{"compound": "4H-SiC", "space_group": "P63mc", "system": "Hf on C's site, 4H polytype, hexagonal (h) C site, charge +2, Hf relaxed off the site, like an interstitial beside a vacancy, no free-carrier scattering, 1e20 defects/cm³", "method": "PBEsol (partly with r²SCAN force constants) + T-matrix and Boltzmann transport", "remark": "the same calculation in r2SCAN missed its lab check on dopants that give free carriers; the defect's scattering is probably a little low; from a small supercell, whose images affect the defect strongly", "mean phonon relaxation rate due to defect scattering at 2 THz [ns⁻¹]": 6.2, "mean phonon relaxation rate due to defect scattering at 3 THz [ns⁻¹]": 230, "mean phonon relaxation rate due to defect scattering at 4 THz [ns⁻¹]": 430, "mean phonon relaxation rate due to defect scattering at 6 THz [ns⁻¹]": 200, "mean phonon relaxation rate due to defect scattering at 8 THz [ns⁻¹]": 230, "mean phonon relaxation rate due to defect scattering at 12 THz [ns⁻¹]": 250}
{"compound": "corundum-type Ga2O3", "system": "arsenic at the gallium position, q = +2, n_def = 1 × 10²⁰ cm⁻³, no scattering by free carriers", "method": "HSE06 (partly with r²SCAN force constants) + T-matrix and Boltzmann transport", "remark": "the same calculation in r2SCAN missed its lab check on dopants that give free carriers; the defect's scattering is probably a little low", "mean phonon relaxation rate due to defect scattering at 1.5 THz [ns⁻¹]": 0.66, "mean phonon relaxation rate due to defect scattering at 2 THz [ns⁻¹]": 2.8, "mean phonon relaxation rate due to defect scattering at 3 THz [ns⁻¹]": 32, "mean phonon relaxation rate due to defect scattering at 4 THz [ns⁻¹]": 63, "mean phonon relaxation rate due to defect scattering at 6 THz [ns⁻¹]": 50, "mean phonon relaxation rate due to defect scattering at 8 THz [ns⁻¹]": 87}